DFT (PBEsol) run on HfSi5N8 (I-4) finished: average volume per atom = 10.5 Å3/atom
PBE+D3(BJ) run on ReMoW2S8 (P-6m2), (0001) in-plane biaxial strain of +2% finished: average volume per atom = 17.8 Å3/atom